Computed values

HfO2 in the tetragonal P42/nmc structure with Sc replacing 6.25% of the cations, charge-balanced by vacancies on 1.56% of the O sites (on a (111) polar-phase template at +1% epitaxial strain, in its own energetically favored orientation, one Hf30Sc2O63 quasirandom configuration) was studied in r2SCAN+rVV10 (remark: the tetragonal cell is distorted, and is tetragonal only on average), where its mean BEC of Sc equals 3.87 e, its mean BEC of Hf equals 5.19 e and its mean BEC of O equals -2.59 e.
Within r2SCAN+rVV10, monoclinic Hf0.5Zr0.5O2 (P21/c) with Sc on 6.25% of its metal sites, 1.56% of its O sites vacant as charge compensation and an extra 3.12% vacant without it (cell and ions relaxed to zero stress, single Hf15Zr15Sc2O61 SQS cell) is found to have a mean BEC of Sc of 3.87 e, a mean BEC of Hf of 5.00 e, a mean BEC of Zr of 5.17 e and a mean BEC of O of -2.63 e.
Within r2SCAN+rVV10, monoclinic (P21/c) ZrO2 with Sc on 6.25% of the cation sites and Nb on 6.25% of the cation sites (stress-free, one quasi-random Zr28Sc2Nb2O64 cell) is found to have a mean BEC of Sc of 4.03 e, a mean BEC of Zr of 5.32 e, a mean BEC of Nb of 6.30 e and a mean BEC of O of -2.65 e.
Hf0.5Zr0.5O2 in the tetragonal P42/nmc structure with Sc replacing 12.5% of the cations, charge-balanced by vacancies on 3.12% of the O sites (on a (111) polar-phase template at 0% epitaxial strain, in its own energetically favored orientation, one Hf14Zr14Sc4O62 quasirandom configuration) was studied in r2SCAN+rVV10, where its mean BEC of Sc equals 3.91 e, its mean BEC of Hf equals 5.26 e, its mean BEC of Zr equals 5.36 e and its mean BEC of O equals -2.65 e.
Within r2SCAN+rVV10, ZrO2:Sc,F (P21/c monoclinic) with 12.5% cation-site Sc and 6.25% anion-site F (cell and ions relaxed to zero stress, single Zr28Sc4O60F4 SQS cell) is found to have a mean BEC of Sc of 3.95 e, a mean BEC of Zr of 5.24 e, a mean BEC of O of -2.61 e and a mean BEC of F of -1.52 e.
Within r2SCAN+rVV10, tetragonal (P42/nmc) HfO2 with Sc on 12.5% of the cation sites and compensating vacancies on 3.12% of the O sites (clamped to the polar phase's (001) plane at -2% biaxial strain, in its own lowest orientation, one quasi-random Hf28Sc4O62 cell) (remark: the tetragonal cell is distorted, and is tetragonal only on average) is found to have a mean BEC of Sc of 3.90 e, a mean BEC of Hf of 5.22 e and a mean BEC of O of -2.61 e.
Within r2SCAN+rVV10, wurtzite AlN with Sc on 41.7% of the cation sites, with the dopants confined to every second basal plane (stress-free, Al28Sc20N48 cell) is found to have a mean in-plane Born effective charge of Sc (plane normal to c) of 3.16 e, an average cc component of the Born effective charge tensor of Sc of 3.07 e, a mean in-plane Born effective charge of Al (plane normal to c) of 2.62 e, an average cc component of the Born effective charge tensor of Al of 2.78 e, a mean in-plane Born effective charge of N (plane normal to c) of -2.85 e and an average cc component of the Born effective charge tensor of N of -2.90 e.
tetragonal (P42/nmc) HfO2 with Sc on 6.25% of the cation sites and Ta on 6.25% of the cation sites (stress-free, one quasi-random Hf28Sc2Ta2O64 cell) was studied in r2SCAN+rVV10 (remark: the cell is held, and may deform if free), where its mean BEC of Sc equals 4.02 e, its mean BEC of Hf equals 5.27 e, its mean BEC of Ta equals 6.21 e and its mean BEC of O equals -2.63 e.